DFT results

PBE predicts that CaO2H2 [#59] has a calculated least direct gap of 3.73 eV.

r2SCAN predicts that SrBe(CN2)2 [Pbcn] has a formation energy of -0.76 eV/atom.